DFT results

[r2SCAN] Ag3ZnGaAl (space group #11): formation energy per atom = 0.0 eV per atom